formula & space group & case & functional & remark & result \\
\hline
cubic yttrium sesquioxide & #206 & ruthenium at an interstitial site (Ruᵢ) & DFT-HSE06 & a lower state may be missing; less sure for a partly filled d or f shell; the carriers may be the host's own; a charge may not be stable; the host's gap may be too narrow; this method missed its lab check & (4+/3+) CTL above the VBM 0.52 eV; (4+/3+) CTL below the CBM 5.13 eV \\
amorphous Al₂O₃ with 7.2 OH groups/nm² & - & C atom (bonded to 3 H and N; one of 2 alike) of intact adsorbed HNMe2, θ = 0.90 nm⁻² & r2SCAN ΔSCF on r2SCAN+rVV10 geometries & one small patch, and a learned potential made the glass; the surface is metastable, as it has a lower form & carbon 1s ionisation energy referred to the adsorbate-free surface's vacuum level after calibration against a single measured line 291.45 eV \\
amorphous InGaZnO₄ with 6.9 OH/nm² & - & reaction O-H* + Ru(EtCp)2 → O-Ru(EtCp)* + EtCpH (Ru(EtCp)2 = bis(ethylcyclopentadienyl)ruthenium) at a full inhibitor layer of (dimethylamino)trimethylsilane (bound by SiMe3(NMe2) + H* → SiC3H9* + C2H7N; 3.4 per nm²), simulation cell cross-section 1.16 nm² & rev-vdW-DF2//r2SCAN+rVV10 & not checked against measurements; crowded by its periodic images; from a constrained structure, not a true saddle; one patch of a glass that a learned potential made; the slab has a lower form & surface reaction barrier starting from the adsorbed state 5.20 eV \\
reactant adduct in the vapor-phase protolysis step MoF₆ + N₂H₄ → Mo(NH₂NH)F₅ + HF & - & 2S+1 = 1 & PW6B95-D3(BJ)//ωB97X-D3(BJ) & not checked against measurements & relative enthalpy ΔH at 298 K (isolated reactants taken as zero) -83.7 kJ/mol \\